Computed values

rutile NbO<sub>2</sub>(101) surface / r2SCAN meta-GGA / workfunction 3.91 eV
Al<sub>12</sub>Ir<sub>2</sub>Ni<sub>9</sub>CoLa<sub>12</sub> [P31m, No. 157] / r2SCAN+rVV10 / formation energy per atom -0.52 eV/atom
BaRh2Sb2 [P4/nmm] / r2SCAN+rVV10 (remark: the magnetic order is undecided) / magnetic moment per atom 0.08 μB/atom
Ni3RhTe8 [R-3] / r2SCAN meta-GGA / average volume per atom 22.6 A^3/atom
AlCuLi(121) surface [Imma, No. 74] / r2SCAN meta-GGA / workfunction 4.04 eV
Eu<sub>4</sub>As<sub>2</sub>O [I4/mmm, No. 139] / r2SCAN+rVV10 / rigidity modulus 36 GPa / Young's modulus E 90 GPa
Cr<sub>7</sub>LaCa<sub>7</sub>SiO<sub>32</sub> [I222, No. 23] / r2SCAN+U / average volume per atom 13.8 A^3/atom
Al<sub>2</sub>Ge<sub>3</sub>Se<sub>2</sub>(11-26) surface [R-3m, No. 166] / r2SCAN+rVV10 / surface formation energy 0.96 J/m2
AlGa<sub>2</sub>Ru<sub>2</sub> [I4/mmm, No. 139] / r2SCAN meta-GGA / rigidity modulus 93 GPa / Young's modulus E 239 GPa
Mn<sub>5</sub>Ge<sub>3</sub> [P6<sub>3</sub>/mcm, No. 193] / r2SCAN meta-GGA / average volume per atom 14.0 A^3/atom
Be<sub>2</sub>HgTe<sub>3</sub> [Pmn2<sub>1</sub>, No. 31], point defect H<sub>i</sub> / the study of a defect (r2SCAN+rVV10, against HSE06's band edges) / E<sub>f</sub>(defect) at E<sub>F</sub> = (E<sub>V</sub> + E<sub>C</sub>)/2 for the most favorable chemical potentials 1.20 eV
Zn3BeS4 [I-42m], (110) surface / r2SCAN+rVV10 / surface formation energy 0.73 J/m2
Zn<sub>41</sub>Hf<sub>4</sub>Sc<sub>18</sub> [P1, No. 1] / r2SCAN meta-GGA / average volume per atom 17.1 A^3/atom
GaTaW8Se3S15 [P-3m1] / r2SCAN meta-GGA / formation energy per atom -0.85 eV/atom
Re<sub>4</sub>W<sub>2</sub>NbTa<sub>3</sub> [I4/mmm, No. 139] / r2SCAN meta-GGA / mass density 18.00 g/cm^3 / energy relative to competing phases 23 meV/atom / cohesive energy of the solid 7.99 eV/atom / N(E<sub>F</sub>) 0.34 per eV per atom
AlMg<sub>3</sub>Cu<sub>8</sub>GdSi<sub>3</sub>Te<sub>4</sub>Se<sub>12</sub> [Pm, No. 6] / r2SCAN meta-GGA / mass density 5.08 g/cm^3 / energy relative to competing phases 109 meV/atom / cohesive energy of the solid 3.65 eV/atom